DFT results

[hybrid DFT (HSE06)] Al2BaTe4(1 0 1) surface (P4/nbm, No. 125), 7.8 Å thick layer: theoretical E_g (direct) = 2.674 eV
[DFT (r2SCAN)] InPSZn(11-20) surface (R3m, No. 160), 8.0 Å thick layer: theoretical E_g (direct) = 2.134 eV
[PBEsol+D3] Ag2In2S5Zn(0 1 0) surface (Cm, No. 8), 7.9 Å thick layer: theoretical E_g (direct) = 1.206 eV
[HISS] La2O7Ti2(1 1 0) surface (C2/m, No. 12), 11.6 Å thick layer: theoretical E_g (direct) = 6.150 eV [measured: bulk La2O7Ti2 (P21): optical gap 4.0 eV]
[hybrid DFT (HSE06)] AgCl7Cs2(0 1 0) surface (I4/mmm, No. 139), 11.3 Å thick layer: theoretical E_g (direct) = 1.771 eV
[DFT (LDA)] ordered Cd0.5Zn0.5S(1 0 0) surface (P-4m2, No. 115), 17.7 Å thick layer: theoretical E_g (direct) = 1.653 eV
[hybrid DFT (HSE06)] AgFSrTe(1 0 0) surface (P4/nmm, No. 129), 8.6 Å thick layer: theoretical E_g (direct) = 1.510 eV
[HISS] ordered MgS0.5Se0.5 (I-42d, No. 122): theoretical E_g (direct) = 4.446 eV